Computed values

monoclinic BaSrMgSi2O7 (space group P2_1) | r2SCAN | rms vibrational amplitude of Mg in the a direction at 298 K 0.086 angstrom | rms displacement of Mg along the b axis at 298 K 0.075 angstrom | u_rms,∥c(Mg, 298 K) 0.075 angstrom | rms vibrational amplitude of Si in the a direction at 298 K 0.070 angstrom | rms displacement of Si along the b axis at 298 K 0.072 angstrom | u_rms,∥c(Si, 298 K) 0.071 angstrom